Calculated properties

Q: What does PBEsol give for TiV3B4 [Pmm2, no. 25]?
A: The shear modulus is 232 GPa and the Young's modulus is 541 GPa.

Q: What does PBEsol give for Sc2Ti2PN3 [P63/mmc]?
A: The shear modulus is 143 GPa and the Young's modulus is 352 GPa.

Task: estimate the r²SCAN+U result for Cu2(NH3)4SO4 [P-421c, no. 114].
Answer: shear modulus 10 GPa and Young's modulus 28 GPa

Task: estimate the r2SCAN result for KCdP3 [P212121, no. 19].
Answer: shear modulus 23 GPa and Young's modulus 57 GPa

Task: estimate the PBEsol result for Li2MoO4 [Fd-3m].
Answer: shear modulus 37 GPa and Young's modulus 95 GPa

Task: estimate the r²SCAN+rVV10 result for LaAsTe [Pnma].
Answer: shear modulus 39 GPa and Young's modulus 97 GPa

Task: estimate the r2SCAN result for Ir2Al3 [Immm].
Answer: shear modulus 108 GPa and Young's modulus 278 GPa

Task: estimate the r2SCAN result for rhombohedral perovskite LaAlO3.
Answer: shear modulus 110 GPa and Young's modulus 280 GPa

Q: What does r2SCAN give for LiZrSe2 [I41/amd, no. 141]?
A: The shear modulus is 43 GPa and the Young's modulus is 108 GPa.

Task: estimate the r2SCAN result for MoAl2As2S2 [R3m, no. 160].
Answer: shear modulus 21 GPa and Young's modulus 51 GPa

Task: estimate the r²SCAN+U+rVV10 result for Mg3NiO4 [Pm-3m].
Answer: shear modulus 131 GPa and Young's modulus 316 GPa

Q: What does PBEsol give for Mo2Co [I4/mcm, no. 140]?
A: The shear modulus is 118 GPa and the Young's modulus is 311 GPa.

Task: estimate the r²SCAN+D4 result for Ag2MgIn4Te4Se4 [P-42m, no. 111].
Answer: shear modulus 15 GPa and Young's modulus 38 GPa

Task: estimate the r2SCAN result for VO2 [I4/m, no. 87].
Answer: shear modulus 50 GPa and Young's modulus 134 GPa

Task: estimate the r2SCAN result for Zr3NiO [Cmcm, no. 63].
Answer: shear modulus 76 GPa and Young's modulus 196 GPa

Q: What does r²SCAN+rVV10 give for Sr2BiF2 [I4/mmm, no. 139]?
A: The shear modulus is 24 GPa and the Young's modulus is 62 GPa.

Task: estimate the PBEsol result for HfNiPtBe3 [P213, no. 198].
Answer: shear modulus 108 GPa and Young's modulus 272 GPa

Task: estimate the r2SCAN result for MnCo3 [P4/mmm, no. 123].
Answer: shear modulus 103 GPa and Young's modulus 259 GPa

Task: estimate the r²SCAN+U result for CoSnTa2O8 [Cmmm, no. 65].
Answer: shear modulus 92 GPa and Young's modulus 240 GPa

Task: estimate the r2SCAN result for Ca2Mg(CO3)3 [Cc].
Answer: shear modulus 37 GPa and Young's modulus 96 GPa

Task: estimate the r²SCAN+rVV10 result for Y3Te5 [Pmmm, no. 47].
Answer: shear modulus 29 GPa and Young's modulus 73 GPa

Q: What does r2SCAN give for SrZn2As2 [P-3m1, no. 164]?
A: The shear modulus is 38 GPa and the Young's modulus is 95 GPa.

Task: estimate the r2SCAN result for La3BiThSbHO3 [Pmm2, no. 25].
Answer: shear modulus 39 GPa and Young's modulus 102 GPa

Q: What does r2SCAN give for SrAgAl3 [I4mm, no. 107]?
A: The shear modulus is 38 GPa and the Young's modulus is 95 GPa.

Q: What does r2SCAN give for SnGe2N2 [Cmc21, no. 36]?
A: The shear modulus is 55 GPa and the Young's modulus is 131 GPa.

Task: estimate the r²SCAN+U result for KCoMn2O6 [C2/m].
Answer: shear modulus 61 GPa and Young's modulus 156 GPa

Q: What does r2SCAN give for AuZn2InSb8 [P21, no. 4]?
A: The shear modulus is 21 GPa and the Young's modulus is 55 GPa.

Q: What does r2SCAN give for Hf2TiWAl3 [P6mm]?
A: The shear modulus is 101 GPa and the Young's modulus is 247 GPa.

Task: estimate the r²SCAN+rVV10 result for HgGaAlSiAs4 [I-4, no. 82].
Answer: shear modulus 41 GPa and Young's modulus 104 GPa

Q: What does r2SCAN give for Li2Pd2Be7B [R3m, no. 160]?
A: The shear modulus is 111 GPa and the Young's modulus is 260 GPa.

Q: What does r2SCAN give for Hf5Ge3C [P63/mcm, no. 193]?
A: The shear modulus is 99 GPa and the Young's modulus is 245 GPa.

Q: What does r2SCAN give for Th11Fe12C18 [I-43m, no. 217]?
A: The shear modulus is 78 GPa and the Young's modulus is 201 GPa.